DFT results

* ScSn2NbO6 [Amm2]: r²SCAN mass density 5.575 g/cm³, average distance from each atom to its closest neighbor 1.986 Å, lattice parameter a 7.957 Å, b-axis length 5.900 Å, unit-cell edge length c 5.980 Å, average Sn-site bond length (3 nearest neighbors) 2.245 Å
* Pb3ZnSTeSe2 [Amm2, orthorhombic]: r²SCAN hole conductivity effective mass (directional harmonic mean) 0.290 m_e
* AuTlBr4 [C2/m, monoclinic], -2.25% (010) biaxial strain: CAM-B3LYP calculated band gap 3.9 eV
* Na2PbGeCl6 [R3, rhombohedral]: MACE-MPA-0 (machine-learned potential) (remark: without LO-TO splitting) top zone-centre optical mode 250 cm-1
* InGaAlSbP4 [Pm, monoclinic]: WC formation energy -0.1 eV/atom
* Ti2V3C4 [C2/m, monoclinic], at 4 GPa: GGA-PBEsol volume per atom 10 Å3/atom
* SnHgSeTe [P-6m2, hexagonal]: optB88-vdW formation energy -0.1 eV/atom
* MoNi2Al [P4/mmm], +3% shear strain between [110] and [001]: r²SCAN average distance from each atom to its closest neighbor 2.469 Å, distance from nickel to the closest atom in its first coordination shell 2.421 Å, longest center-to-vertex distance in the Ni coordination polyhedron 2.696 Å
* LuAl2Si2 [P-3m1, trigonal], +0.8% (0001) biaxial strain: PET-OMat-S (machine-learned potential) volume per atom 20 Å3/atom
* Na2SrBr4 [C2/m, monoclinic]: HSE calculated band gap 5.4 eV
* Ta3Ir5 [Amm2, orthorhombic], at 12 GPa: r²SCAN+SOC volume per atom 15 Å3/atom
* RbCsZn2As2 [P-3m1]: SevenNet-l3i5 (machine-learned potential) wavenumber of the lowest-lying optical phonon at the Brillouin zone centre (negative if imaginary) 34.96 cm-1
* Cs2SrMgBi2 [P-4m2, tetragonal]: HSE calculated minimum direct energy gap 1.148 eV, Voigt–Reuss–Hill shear modulus 8.65 GPa, aggregate Young's modulus Y (VRH) 21.96 GPa, elastic stiffness constant C11 31.85 GPa, elastic stiffness constant C12 9.92 GPa, elastic stiffness constant C13 9.58 GPa
* Li2AgPSe3S [Cm]: r²SCAN formation energy -0.7 eV/atom
* GeTiO4 [Cc, monoclinic], -2% (100) biaxial strain: r²SCAN total energy per atom referenced to zero strain 0.164 meV atom⁻¹, mean biaxial stress (tension positive) -0.160 GPa
* TaNb3C2As2 [P3m1]: HSE volume per atom 14 Å3/atom
* CrB-type YSi [Cmcm]: HSE12 volume per atom 22 Å3/atom
* Pd3AgCu2 [P-3m1, trigonal]: GGA-PBEsol volume per atom 14 Å3/atom
* PtSiS [Pca2_1, orthorhombic]: GGA-PBEsol electron effective mass m* 0.28 m_e
* SnSiC [Imm2]: GGA-PBEsol (remark: without LO-TO splitting) top zone-centre optical mode 603 cm-1
* TiSiO4 (titanium orthosilicate) [I-4, tetragonal]: rSCAN (remark: doubtful) hole conductivity effective mass (directional harmonic mean) 1.642 m_e
* K2SeS [P63mc]: optPBE-vdW formation energy -1.1 eV/atom
* Mo2RuNi [Pmm2]: GGA-PBEsol formation energy 0.0 eV/atom
* PtSeTe [C2/m, monoclinic], +2.25% [010]/[001] shear strain: rVV10 density of states N(E) averaged over approximately EF ± 0.2 eV 0.394 states/eV per atom, total energy per atom referenced to zero strain 1.720 meV atom⁻¹, stress in shear 1.010 GPa
* GaAl3N3As [P3m1, trigonal]: HSE12s density of states N(E) averaged over approximately EF ± 0.2 eV 0.058 states/eV per atom
* CoFe2Cu2 [P2/m, monoclinic]: GGA-PBEsol (remark: doubtful: the cell and its end members may not have kept one structure) E_mix (ref. CoCu4 and CoFe4, both R-3m) 77.6 meV atom⁻¹
* CdSnAsSb [R3m]: optB88-vdW density of states N(E) averaged over approximately EF ± 0.2 eV 0.094 states/eV per atom
* zinc-blende magnesium selenide, +0.75% (111) biaxial strain: PBEsol+D3(BJ) volume per atom 26 Å3/atom
* Al6WO12 [R-3, rhombohedral], at 6 GPa: GGA-PBEsol volume per atom 9 Å3/atom
* Ag2CuSiTe4 [I-42m]: r²SCAN formation energy -0.1 eV/atom
* Co2PdPtNi8 [C2/m]: GGA-PBEsol (remark: doubtful: it relaxed to a cell whose proportions differ from the given one's by over 8%) formation energy 0.0 eV/atom
* LaCoAs [I4_1md, tetragonal], using the LaRhAs cell parameters: HISS net spin moment 0.3 μB per atom